Q: What does PET-MAD-S 1.6 (machine-learned potential) give for RhAuCu4 (space group F-43m)?
A: The Hill shear modulus is 56.86 GPa, the Hill Young's modulus E_H is 151.7 GPa, the elastic stiffness c11 is 207.6 GPa, the elastic stiffness c12 is 125.1 GPa, the elastic stiffness c44 is 70.52 GPa and the Hill-averaged Poisson ratio is 0.334.

Task: estimate the DFT (PBEsol) result for ordered KNa₀.₅Li₀.₅ZnSe₂ (space group C222).
Answer: Hill shear modulus 11.84 GPa, Hill Young's modulus E_H 30.88 GPa, Hill-averaged Poisson ratio 0.304, longitudinal acoustic velocity (polycrystalline average) 3.298 km/s and polycrystalline transverse sound velocity 1.751 km/s

Task: estimate the PET-OMat-S+D3(BJ) (machine-learned potential) result for Cu2TeI3Br3 (space group P1).
Answer: Hill shear modulus 8.78 GPa, Hill Young's modulus E_H 22.72 GPa, highest Γ-point phonon frequency of the simulation cell 202.7 1/cm, alloy formation enthalpy from the R3̄ parent compounds Cu₂TeBr₆ and Cu₂TeI₆ 2.407 meV per atom and Hill-averaged Poisson ratio 0.294

Q: What does PET-OMAD-S (machine-learned potential) give for AgCd₂GaTe₄ (space group I4̄2m)?
A: The Hill shear modulus is 16.15 GPa, the Hill Young's modulus E_H is 43.14 GPa, the elastic stiffness c11 is 57.78 GPa, the elastic stiffness c12 is 37.08 GPa, the elastic stiffness c13 is 36.84 GPa and the elastic stiffness c33 is 56.14 GPa.

Q: What does PET-OMAD-S (machine-learned potential) give for Ta₂W₃C₂N₃ (space group P3m1)?
A: The Hill shear modulus is 193.1 GPa, the Hill Young's modulus E_H is 488.3 GPa, the elastic stiffness c11 is 586.7 GPa, the elastic stiffness c12 is 205.5 GPa, the elastic stiffness c13 is 204.3 GPa and the elastic stiffness c33 is 716.2 GPa.

Task: estimate the PET-MAD-S 1.6 (machine-learned potential) result for Li₂RaSiS₄ (space group I4̄2m).
Answer: Hill shear modulus 15.71 GPa, Hill Young's modulus E_H 42.18 GPa, elastic stiffness c11 66.69 GPa, elastic stiffness c12 35.80 GPa, elastic stiffness c13 33.20 GPa and elastic stiffness c33 63.04 GPa

Task: estimate the DFT (PBEsol) result for Y₂ZnGeO₆ (space group R3).
Answer: Hill shear modulus 58.08 GPa, Hill Young's modulus E_H 151.5 GPa, elastic stiffness c11 282.7 GPa, elastic stiffness c12 153.8 GPa and elastic stiffness c13 73.80 GPa

Task: estimate the DFT (PBEsol) result for Ba2ScAlO5 (space group Imma).
Answer: Hill shear modulus 67.40 GPa, Hill Young's modulus E_H 169.8 GPa, Hill-averaged Poisson ratio 0.260, longitudinal acoustic velocity (polycrystalline average) 6.207 km/s and polycrystalline transverse sound velocity 3.536 km/s

Task: estimate the MACE-MPA-0 (machine-learned potential) result for Ti₃CuAl₂ (space group P4/mmm).
Answer: Hill shear modulus 58.43 GPa, Hill Young's modulus E_H 151.6 GPa, elastic stiffness c11 190.9 GPa, elastic stiffness c12 77.21 GPa, elastic stiffness c13 106.0 GPa and elastic stiffness c33 163.4 GPa

Task: estimate the SevenNet-l3i5 (machine-learned potential) result for MoPd₂Au₂ (space group P3̄m1).
Answer: Hill shear modulus 22.99 GPa, Hill Young's modulus E_H 65.36 GPa, elastic stiffness c11 185.7 GPa, elastic stiffness c12 130.6 GPa, elastic stiffness c13 107.0 GPa and elastic stiffness c33 192.3 GPa

Task: estimate the PET-OMat-S+D3(BJ) (machine-learned potential) result for CdBe₃SeTe₃ (space group Amm2).
Answer: Hill shear modulus 27.95 GPa, Hill Young's modulus E_H 72.09 GPa, Hill-averaged Poisson ratio 0.290, longitudinal acoustic velocity (polycrystalline average) 4.205 km/s, polycrystalline transverse sound velocity 2.288 km/s and Debye temperature Θ_D from the average sound velocity 265.8 K

Task: estimate the DFT (PBEsol) result for rock-salt sodium hydride.
Answer: Hill shear modulus 20.31 GPa, Hill Young's modulus E_H 47.55 GPa, elastic stiffness c11 47.53 GPa, elastic stiffness c12 12.36 GPa, elastic stiffness c44 22.35 GPa and highest Γ-point phonon frequency of the simulation cell 836.8 1/cm